Calculated properties

At the transition-state theory on rev-vdW-DF2//r2SCAN+rVV10 level, the reaction [C2H5O]* + HfI4 → I* + [C2H5O]HfI3 at a full inhibitor layer of ethanol (bound by EtOH → C2H5O* + ½ H2; 5.7 per nm²), less one molecule per cell, on Ru (0001), bare (cell footprint 1.57 nm², gas pressure set to 10 Pa) (remark: not checked against measurements; a lower path may exist; from a constrained structure, not a true saddle; the separated products may be too high; the top may be a constrained point on the way into the layer; with estimated vibrations) shows a log10 of the net rate per site in s⁻¹, ignoring competing reactions (150 °C) of -3.1, a log10 of the net rate per site in s⁻¹, ignoring competing reactions (250 °C) of -2.9 and a log10 of the net rate per site in s⁻¹, ignoring competing reactions (350 °C) of -2.7.